Simulation summary

Formula & System & Method & Remark & Result \\
\hline
low-cristobalite SiO₂ (101) facet terminated by single silanols at 4.9/nm² & C atom (in C9H17N2O3Zr; bonded to 3 H and N; one of 3 alike) of the adsorbed product of the step O-Zr(C5H5)(NMe2)2* + O3 → O-Zr(C5H5)(NMe2)(NMeCH2-OOOH)* (earlier: ZrCp(NMe2)3 binds at O-H and loses NMe2 as HNMe2), coverage 0.61 per nm² & HSE06 ΔSCF on r2SCAN+rVV10 geometries & not checked against measurements; the product may have lower forms & C 1s XPS peak shift on the binding-energy scale, referenced to the C site bonded to 3 H and N in the gas-phase ZrCp(NMe2)3 precursor 0.27 eV \\
amorphous InGaZnO4 (cooled at 3 K/ps) & O atom (bonded to 2 Ga and 1 Zn at 1.85 to 1.94 Å), defect-free, quenched sample 1 & LAK on r2SCAN geometries & such values missed their lab check; a learned potential made the glass & ¹⁷O C_Q 5.08 MHz \\